Simulation summary

SevenNet-l3i5 (machine-learned potential) gives V(Ag)× in Ag1 Cl2 Cs1 in P4/nmm, no. 129 (32 atoms per supercell, pure elements as reference) an E_form of 0.31 eV.